First-principles data

According to transition-state theory on rev-vdW-DF2//r2SCAN+rVV10, the reaction MoO2Cl2 → MoOCl2* + O* at a full inhibitor layer of acetylacetone (enol) (bound by Hacac → C5H7O2* + ½ H2; 3.3 per nm²) on bare Mo(110) (1.54 nm² cell, gas at 10 Pa) (remark: not checked against measurements; from a constrained structure, not a true saddle; the adsorbed precursor is ionized, so this holds only at about one per cell; the inhibitors move aside, over an unknown barrier; the product can fall back, so it assumes a further step that takes 1 s; the top may be a constrained point on the way into the layer; with estimated vibrations) has a log10 of the net rate per site in s⁻¹, ignoring competing reactions (250 °C) of -2.9, a log10 of the net rate per site in s⁻¹, ignoring competing reactions (400 °C) of -2.7 and a log10 of the net rate per site in s⁻¹, ignoring competing reactions (550 °C) of -4.5. According to transition-state theory on HSE06-D3(BJ)//r2SCAN+rVV10, MoCl5 adsorbed on a full inhibitor layer of trimethoxy(phenyl)silane (bound by SiPh(OMe)3 + H* → SiC8H11O2* + CH4O; 2.1 per nm²), less one molecule per cell, on amorphous SiO2 with 4.1×10¹⁴ OH/cm² (1.45 nm² cell) (remark: not checked against measurements; one patch of a glass that a learned potential made; the reference layer relaxed to a lower form; the slab has a lower form; with estimated vibrations) has a Arrhenius activation energy of molecular desorption (400 °C) of 1.32 eV, a log10 of the rate constant of molecular desorption in s⁻¹ (250 °C) of 4.8, a log10 of the rate constant of molecular desorption in s⁻¹ (400 °C) of 7.7 and a log10 of the rate constant of molecular desorption in s⁻¹ (550 °C) of 9.5. At the DFT-r2SCAN level, a metal with a share of the trapped electrons at interstitial H (charge -1; with two electrons trapped on metals) in a-In-Ga-O (cation ratio In:Ga = 2:1) (remark: such values missed their lab check, which had only other elements; a learned potential made the glass; some sites may ionize in a larger cell; some sites aren't minima in HSE06; some sites include a lasting rearrangement of the glass; most sites are probably less stable than at charge +1) shows a size of the quadrupole coupling C_Q of ¹¹⁵In (mean over 11 sites where that is In) of 274 MHz, a size of the quadrupole coupling C_Q of ¹¹⁵In (lowest of 11 sites where that is In) of 101 MHz, a size of the quadrupole coupling C_Q of ¹¹⁵In (highest of 11 sites where that is In) of 461 MHz and a scatter (1σ) of the size of the quadrupole coupling C_Q of ¹¹⁵In (over 11 sites where that is In) of 118 MHz. At the r2SCAN+rVV10 level, the coherent Ru/TiC(100) film-substrate system, with Ru strained to the bare substrate (3 monolayers) shows a work function of 4.26 eV, a shortest distance from the first layer to substrate C of 1.97 Å, a Bader charge per atom of the first layer of -0.10 e, a magnitude of the top layer's Hirshfeld spin moment per atom of 1.20 μB and a top layer's d-band centre relative to the Fermi level of -1.30 eV.